DFT results

| formula | symmetry | system | method | result | lab value |
|---|---|---|---|---|---|
| rhombohedral Ba2Pt(11-20) surface | R-3m | film thickness 11.3 Å | GGA-PBEsol | density of states within about 0.2 eV of the Fermi energy 0.672 states/eV per atom | - |
| tetragonal SrHfO3 | I4/mcm | - | HSE | lattice constant a 5.746 angstrom; c lattice constant 8.289 angstrom | - |
| trigonal HgSb2 | P-3m1 | neutral interstitial N atom (N_{i}), 27-atom host supercell | BEEF-vdW | density of states within about 0.4 eV of the Fermi energy 0.311 states/eV per atom | - |
| tetragonal CsRbMgI4 | I4mm | - | GGA-PBEsol | atomic volume 43.7 Å3/atom | - |
| AlB2-type ZrB2(10-11) surface | - | film thickness 12.9 Å | GGA-PBEsol | electron work function 4.17 eV | ZrB2 (P6/mmm): work function 3.69 eV (extrapolated to 0 K from linear high-temperature dependence) |
| Ca2Mg3Y | P4/mmm | Zn substituting for Mg (14-fold site), 1 in 12 | HSE | substitution energy -0.29 eV | - |
| Ga2Al3P2Sb3 | Cm | - | evGW0@r2SCAN | calculated electronic band gap 1.09 eV | - |
| Ta2NbMo5 | I4/mmm | Hf substituting for Nb, 1 in 4 | r²SCAN | substitution energy 0.40 eV | - |
| rhombohedral Mg4Rh3Ni | R-3m | neutral Mg-site vacancy (V_{Mg}) (next to 3 Ni and 5 Rh), 32-atom host supercell | GGA-PBEsol | density of states within about 0.4 eV of the Fermi energy 0.807 states/eV per atom | - |
| RbScPo2 | R-3m | - | r²SCAN | c44 18.75 GPa; Poisson's ratio from the Hill-averaged bulk and shear moduli 0.250; longitudinal sound speed in the polycrystalline material 2.885 km/s; polycrystalline shear wave velocity 1.666 km/s; elastic Debye temperature θ_D 165.3 K | - |
| orthorhombic Ni5As2 | Ibam | - | HSE12s | density of states within about 0.4 eV of the Fermi energy 0.357 states/eV per atom | - |
| tetragonal Pd5Cu4(101) surface | I4/mmm | film thickness 13.4 Å | r²SCAN | electron work function 4.86 eV | - |
| tetragonal Ti4Rh2Pt2Cu3AgAl4 | I-42m | - | r2SCAN+SOC | density of states within about 0.4 eV of the Fermi energy 0.536 states/eV per atom; Ti2RhPtCu2Al2–Ti2RhPtAg2Al2 mixing energy (P-4m2 endmembers as reference) 7.018 meV per atom | - |
| Sr5Ca2 | C2/m | neutral Sr vacancy (site 3 of 3), 28-atom cell, Ca-rich | r²SCAN | formation enthalpy 1.18 eV | - |
| hexagonal CuCNS | P63mc | Te substituting for S (Te_{S}), substitution level 1/8 | GGA-PBEsol | substitution energy 1.18 eV | - |
| tetragonal La2Rh3NiAs4 | P-4m2 | Ge substituting for As (Ge_{As}) (site 3 of 3), 25% Ge doping | r²SCAN | lattice constant a 4.365 angstrom; c lattice constant 9.685 angstrom; avg. dopant–NN distance (5 neighbors) 2.500 angstrom; per-atom volume change ΔV/V_0 0.372 % | - |